Computed values

Calculations on valence-band holes in V2Ta2SrO11 (Cm) with HSE06+SOC yield a highest power factor over relaxation time (300 K) of 9.2 ×10¹⁰ W/(m K² s), a highest power factor over relaxation time (600 K) of 21 ×10¹⁰ W/(m K² s) and a highest power factor over relaxation time (900 K) of 28 ×10¹⁰ W/(m K² s). With r²SCAN+U, we obtain for Ni2MnPtO8 (P2/m) (remark: without LO-TO splitting) a top optical phonon of 693 cm⁻¹. Calculations on Sm2O2S (P-3m1) with DFT-r2SCAN yield an isochoric specific heat at 298 K of 0.292 J/(g K). Calculations on valence-band holes in aphthitalite (tripotassium sodium disulfate) with HSE06+SOC (remark: The holes are so heavy that they may hop rather than move in bands, which the calculation assumes) yield a Seebeck coefficient at 300 K (doping 1e+18 per cm³) of 814 μV/K, a Seebeck coefficient at 300 K (doping 1e+19 per cm³) of 615 μV/K, a Seebeck coefficient at 300 K (doping 1e+20 per cm³) of 416 μV/K and a Seebeck coefficient at 300 K (doping 1e+21 per cm³) of 216 μV/K. Calculations on NiSrGe2 (Cmcm) with DFT-r2SCAN yield a plasma energy (a) of 4.6 eV, a plasma energy (b) of 3.3 eV and a plasma energy (c) of 5.4 eV. With DFT-r2SCAN, we obtain for Ba2AlTaO6 (barium aluminum tantalate) (R-3m) (calculated at 600 K) a lattice thermal conductivity of 2.7 W/(m K), an isotopically pure lattice thermal conductivity of 2.7 W/(m K), a lattice thermal conductivity in 100 nm grains of 2.3 W/(m K), a lattice thermal diffusivity of 0.95 mm²/s, an isochoric heat capacity of 2.87 MJ/(m³ K) and a heat capacity weighted anharmonic linewidth percent of frequency of 4.4. Calculations on GdKTe2 (R-3m) with r²SCAN+rVV10 and PBEsol yield an electronic permittivity of 7.17, an ionic permittivity of 5.81, a refractive index of 2.68, a birefringence of 0.557, a reflectance below the gap of 0.208 and an electronic polarisability of 22.8 Å³ per formula unit. With DFT-r2SCAN, we obtain for monazite neodymium phosphate a mean on site force constant (Nd) of 204 N/m, a mean on site force constant (P) of 1017 N/m and a mean on site force constant (O) of 337 N/m.